Simulation summary

orthorhombic BiScO4 (Cmmm); r2SCAN meta-GGA; effective hole mass parallel to a: 1.4 m0; b-axis hole effective mass: 1.9 m0; hole eff. mass (c direction): 2.2 m0
Y4RhTe2S (P2/m); r2SCAN+rVV10; atomic volume: 25.8 A^3/atom
YZr2Pb (Cmcm); r2SCAN meta-GGA; 4d orbital population per Y atom (occupied states): 1.9; mean energy of the filled yttrium 4d states measured from the Fermi level: -1.85 eV; 4d orbital population per Zr atom (occupied states): 3.0; mean energy of the filled zirconium 4d states measured from the Fermi level: -1.34 eV; 6s orbital population per Pb atom (occupied states): 1.5; mean energy of the filled lead 6s states measured from the Fermi level: -8.97 eV
triclinic C8H14O2N2 (P-1); r2SCAN+rVV10; m*_DOS (electrons): 7.2 m0; 300 K effective density of conduction-band states N_C: 4.8e+20 cm⁻³; energy separation between the two lowest conduction bands: 0.41 eV; effective mass of holes: 1.6 m0; density of states effective mass of holes: 4.9 m0; effective density of states in the valence band at 300 K: 2.7e+20 cm⁻³
rhombohedral Ag3PS3 (R3c); r2SCAN meta-GGA; energy above the hull (EAH): 66 meV/atom; E_coh per atom: 3.14 eV per atom; density: 5.05 g/cm³
tetragonal Sc3RuZn2 (P4/mmm); r2SCAN meta-GGA; absorptive part of the interband relative permittivity at 3 eV: 13; absorptive part of the interband relative permittivity at 5 eV: 9.4
tetragonal Nb2FeCo9 (P4/mmm); r2SCAN meta-GGA; electronic DOS at the Fermi energy: 0.47 per eV per atom
monoclinic NiICl (C2/m); r2SCAN+U+rVV10; CBM effective mass: 3.60 m0
Y4Ge2SeS (P2/m); r2SCAN meta-GGA; CIE L*: 65; CIE a*: 3; b* (CIELAB color): 1; chroma C*: 3
tetragonal YCuZnGa2 (I-4m2); r2SCAN meta-GGA; reflectivity at 450 nm: 46 %; reflectivity at 550 nm: 47 %; reflectivity at 633 nm: 49 %; reflectivity at 650 nm: 49 %
tetragonal MnRhAl2 (P4/mmm); r2SCAN meta-GGA; modulus of elasticity in shear: 94.8 GPa; modulus of elasticity in tension: 229 GPa; Poisson ratio (ν): 0.21; density: 6.56 g/cm³; bulk modulus (K): 130 GPa; elastic anisotropy index Aᵁ: 0.96
alpha-CsPbI3; r2SCAN+rVV10; mean Bader effective charge Q_B of Cs: 0.88 e; mean Bader effective charge Q_B of Pb: 0.99 e; mean Bader effective charge Q_B of I: -0.63 e